{"formula": "N-decorated O vacancy near the interface of amorphous Al₂O₃ on amorphous In₃GaZn₂O₈", "case": "at a depth of 2.6 Å in amorphous In₃GaZn₂O₈ from interface 1", "xc": "r2SCAN", "remark": "one site in one model; shallow levels aren't counted; includes a wider rearrangement of the stack", "stable charge state at the VBM of amorphous In₃GaZn₂O₈ [e]": 3, "stable defect charge for the Fermi level at the bottom of the conduction band of amorphous In₃GaZn₂O₈ [e]": -1}
{"formula": "isolated neutral Cs–La diatomic system", "case": "lowest electronic state found, relative to the separated-atom limit", "xc": "scalar-relativistic LDA", "remark": "not checked against measurements", "E_int at R = 1.4 Å [eV]": 86.34, "E_int at R = 1.5 Å [eV]": 61.99, "E_int at R = 1.6 Å [eV]": 43.48, "E_int at R = 1.8 Å [eV]": 21.58, "E_int at R = 2 Å [eV]": 10.31, "E_int at R = 2.2 Å [eV]": 4.453}
{"formula": "reduced-density amorphous InGaZnO₄ (ρ = 5.53 g cm⁻³)", "case": "Ga atom (bonded to 4 O at 1.80 to 1.90 Å), melt-quench model no. 7, without defects", "xc": "HSE06 on r²SCAN geometries", "remark": "such values missed their lab check; a learned potential made the glass", "⁷¹Ga NMR quadrupolar coupling parameter C_Q [MHz]": 34.7}
{"formula": "amorphous In-Ga-Zn oxide (In:Ga:Zn = 4:2:3)", "case": "In atom (bonded to 6 O at 2.14 to 2.28 Å), defect-free, quenched sample 2", "xc": "HSE06 on r²SCAN geometries", "remark": "such values missed their lab check, which had only other elements; a learned potential made the glass", "quadrupole coupling constant C_Q of ¹¹⁵In [MHz]": 92}
{"formula": "reaction H₂O* + Cl* → HCl* + OH* on Si-terminated C54-TiSi₂(111)", "xc": "rev-vdW-DF2", "remark": "this method missed its lab check", "E_act vs. separately adsorbed reactants [eV]": 0.34}
{"formula": "amorphous In-Ga-Zn oxide (In:Ga:Zn = 1:1:2)", "case": "O atom (bonded to 1 In, 1 Ga and 1 Zn at 1.86 to 2.10 Å), defect-free, quenched sample 3", "xc": "r2SCAN", "remark": "such values missed their lab check; a learned potential made the glass", "electric quadrupole coupling constant C_Q of the O-17 nucleus [MHz]": 4.69, "asymmetry parameter of the nuclear quadrupole interaction": 0.46}
{"formula": "gas-phase electron-impact dissociative ionization e + VCl₃(SH) → VCl₂(SH)⁺ + Cl + 2e", "xc": "B2GP-PLYP-D3(BJ)//ωB97X-D3(BJ)", "remark": "not checked against measurements; the double hybrid and the other functionals disagree; spin-contaminated", "thermochemical threshold at 0 K [eV]": 12.80}
{"formula": "isolated neutral Cs–Hf diatomic system", "case": "lowest electronic state found, relative to the separated-atom limit", "xc": "scalar-relativistic LDA", "remark": "not checked against measurements", "E_int at R = 0.9 Å [eV]": 473.9, "E_int at R = 1 Å [eV]": 304.9, "E_int at R = 1.1 Å [eV]": 200.1}
{"formula": "gas-phase dissociative ionization e⁻ + Ni(CO)3(PMe3) → Ni(CO)2(PMe3)⁺ + CO + 2 e⁻", "xc": "PBE0-D3(BJ)//ωB97X-D3(BJ)", "remark": "not checked against measurements; the double hybrid and the other functionals disagree", "thermochemical threshold at 0 K [eV]": 7.87}
{"formula": "the reaction NiCp2(g) + SiH3CH3(g) → NiSi(s) + 2 CpH(g) + 1/2 C2H4(g) + H2(g)", "xc": "rev-vdW-DF2", "remark": "this method missed its lab check, putting depositions too far uphill", "ΔEel for the reaction [eV]": -1.19, "free energy change of the reaction at 200 °C, 1 bar of each gas [eV]": -2.06, "free energy change of the reaction at 300 °C, 1 bar of each gas [eV]": -2.24, "free energy change of the reaction at 400 °C, 1 bar of each gas [eV]": -2.41}
{"formula": "non-crystalline In–Ga–Zn oxide with [In]:[Ga]:[Zn] = 3:2:1", "case": "O atom (bonded to 1 In, 1 Ga and 2 Zn at 1.79 to 2.26 Å), melt-quench model no. 1, without defects", "xc": "HSE06 on r²SCAN geometries", "remark": "such values missed their lab check; a learned potential made the glass; the sign means little, as η is near 1", "electric quadrupole coupling constant C_Q of the O-17 nucleus [MHz]": -2.58}
{"formula": "bare (0001)-oriented ruthenium surface", "case": "ordered monolayer of the phosphonic acid C2H7O3P (R-PO(OH)2 → RPO3H* + ½ H2, R = ethyl), coverage 3.17 molecules nm⁻², 1 per surface cell", "xc": "r²SCAN+rVV10 on rev-vdW-DF2 geometries", "remark": "not checked against measurements", "SAM formation energy per molecule vs the unfunctionalized surface and gas-phase precursor (negative if exothermic) [eV]": -2.43, "bare-substrate work function [eV]": 5.17}
{"formula": "an extra Sb atom in amorphous SiO2", "case": "mean over cells' lowest sites", "xc": "r2SCAN", "remark": "not checked against measurements; a learned potential made the glass", "(2+/3+) charge transition level above the VBM [eV]": 0.54, "(+/2+) charge transition level above the VBM [eV]": 1.40, "(0/+) charge transition level above the VBM [eV]": 2.70, "(−/0) charge transition level above the VBM [eV]": 5.09}
{"formula": "F on O's site in amorphous In-Ga-Zn oxide (In:Ga:Zn = 10:1:1)", "case": "at an O site originally bonded to Ga at 1.86 Å, Ga at 1.87 Å, Zn at 1.97 Å, Fermi level at the conduction band minimum, against ½F2 and ½O2", "xc": "DD-PBE0", "remark": "a learned potential made the glass; not checked against measurements; one site in one model", "E_f (q = +1) [eV]": -1.14}
{"formula": "NiAl (CsCl prototype) with Ni replaced by Ti at the Σ5 [001](310) STGB", "case": "boundary loaded with 3.86 solute atoms per nm²", "xc": "r2SCAN", "minimum Ti–Ni separation [angstrom]": 2.65, "minimum Ti–Al separation [angstrom]": 2.74, "shortest Ti-Ti contact [angstrom]": 2.86, "GB expansion along the plane normal, referenced to the clean GB [angstrom]": 0.28}
{"formula": "NF3 adsorbed on bare rutile TiO2(110)", "case": "coverage 0.87 per nm², intact", "xc": "r²SCAN+rVV10", "net QTAIM charge of the adsorbate [e]": 0.01, "vacuum level shift ΔE_vac due to adsorption [eV]": -0.22}
{"formula": "reaction CoH(PF3)4(g) + 3 SiH2Cl2(g) → CoSi(s) + 2 SiHCl3(g) + 4 PF3(g) + 5/2 H2(g)", "xc": "RPBE//rev-vdW-DF2", "remark": "this method missed its lab check, putting depositions too far uphill", "ΔEel for the reaction [eV]": 0.32, "free energy change of the reaction at 200 °C, 1 bar of each gas [eV]": -2.99, "free energy change of the reaction at 300 °C, 1 bar of each gas [eV]": -3.61, "free energy change of the reaction at 400 °C, 1 bar of each gas [eV]": -4.21}
{"formula": "one Ni atom on free-standing monolayer h-BN with a Stone-Wales defect", "xc": "HSE06+rVV10 on r²SCAN+rVV10 geometries", "remark": "the same calculation in r2SCAN+rVV10 missed its lab check; the atom heals the defect", "energy of the transition state for crossing the sheet, with the free atom as zero [eV]": 0.16, "relative energy of the pass-through transition state (zero: adatom on pristine sheet) [eV]": 0.39}
{"formula": "HfO₂", "sg": "Pca2₁, orthorhombic", "case": "pair made of Si replacing Hf and N replacing O, energetically preferred configuration in each charge state", "xc": "r2SCAN", "remark": "not checked against measurements", "minimum eigenvalue of the elastic dipole tensor P(q = +1), electron chemical potential at the VBM (positive for a defect that expands the host) [eV]": -6.4, "intermediate principal value of the force dipole tensor (elastic dipole, positive for dilation of the crystal) in the +1 charge state, EF at the valence band top [eV]": 1.7, "highest principal component of the elastic dipole tensor, P_max (charge state +1, Fermi level at the valence band maximum, positive for expansion of the host) [eV]": 12.7}
{"formula": "non-crystalline In–Ga–Zn oxide with [In]:[Ga]:[Zn] = 2:1:1", "case": "O atom (bonded to 4 In; 3.21 Å from the defect) at interstitial H (charge -1; as H on metal; nearest metals Ga at 1.5 Å, In at 2.3 Å, In at 2.9 Å, In at 3.1 Å and In at 3.3 Å)", "xc": "HSE06 on r²SCAN geometries", "remark": "such values missed their lab check; a learned potential made the glass; usually not the lowest form at this charge; includes a lasting rearrangement of the glass", "electric quadrupole coupling constant C_Q of the O-17 nucleus [MHz]": 3.11}
{"formula": "MoSi2", "sg": "I4/mmm", "case": "free-standing 2.96 nm thick (101) film, 30 atomic layers, both faces Si-terminated and cut 0.99 Å above the next Mo layer, 300 K, current along [1-1-1]", "xc": "RPBE on rescaled r²SCAN geometries", "remark": "not checked against measurements", "ballistic conductance per width G/W at -0.2 eV relative to the Fermi level [G₀/nm]": 8.05, "ballistic conductance per width G/W at -0.1 eV relative to the Fermi level [G₀/nm]": 7.95, "ballistic conductance per width G/W at +0.1 eV relative to the Fermi level [G₀/nm]": 7.76, "ballistic conductance per width G/W at +0.2 eV relative to the Fermi level [G₀/nm]": 6.62}
{"formula": "aqueous cleavage of the Si-O bond of SiH(OSiH3)2-OSiH3 (a cluster model of hydrogen silsesquioxane) by water (helped by H3PO4)", "case": "plus 3 explicit H2O, etchant conc. 1 M, proceeding associatively", "xc": "LC-ωPBE-D3(BJ)/SMD//B3LYP-D4", "remark": "this method missed its lab check; the change with temperature is unreliable", "log10(k_Eyring/s⁻¹) per bond at 80 °C with 1 mol/L etchant": 0.1, "log10(k_Eyring/s⁻¹) per bond at 160 °C with 1 mol/L etchant": 0.4}
{"formula": "β-Si₃N₄(0001) functionalized with NH₂ at 6.0/nm² and NH at 6.0/nm²", "case": "band of the antisymmetric N-H stretch of hydrogen-bonded NH2 bonded to N (mixed with the N-H stretch of NH bonded to Mo and N; one mode per cell) at the reacting site after the step N-MoF5* + N2H4 → N-MoF4(NHNH2)* + HF (earlier: MoF6 binds at N-H and loses F as HF; one surface proton had also moved), in-plane cell area of 1.5 nm²", "xc": "r²SCAN+rVV10", "remark": "the product may have lower forms", "average length of the stretching bonds [angstrom]": 1.017, "interatomic force constant along the bond axis, from the Cartesian Hessian [eV/Å²]": 39.6, "proportion of the band due to the named motion [%]": 59, "d(H···F) [angstrom]": 1.93}
{"formula": "defect complex V_O + 2 F near the heterointerface of an amorphous SiO₂ film on amorphous InGaZnO₄", "case": "at a depth of 2.2 Å in amorphous InGaZnO₄ from interface 2", "xc": "HISS", "remark": "one site in one model; the defect moves or rebonds away from this site; an unsure charge correction; a lower structure may be missing; not checked against measurements", "total energy gain from adding 2 free F atoms, with the Fermi level at the top of the valence band of amorphous InGaZnO₄ [eV]": 2.68, "total detachment energy of 2 F to free atoms, Fermi level at midgap of amorphous InGaZnO₄ [eV]": 6.23}